BEEF-vdW predicts that BiPd8Sb3Sr4 (space group Fmm2, no. 42) has a density of states within about 0.4 eV of the Fermi level of 0.447 states/eV per atom.
PBEsol gives the Sc(Pt) defect in BPt2 (space group P63/mmc, no. 194) (1 in 16) a density of states within about 0.4 eV of the Fermi level of 0.401 states/eV per atom.
r2SCAN-L gives the S(O) defect in eta-Cu3OTi3 (1 in 4) (remark: doubtful: the average over energy may be far from the value at the Fermi level itself, and can even change the other way) a density of states within about 0.4 eV of the Fermi level of 0.920 states/eV per atom.
r2SCAN predicts that Mg substituting for Ca in Ca2PtAl3 (space group R-3m) (12.5% Mg) has a density of states within about 0.4 eV of the Fermi level of 0.403 states/eV per atom.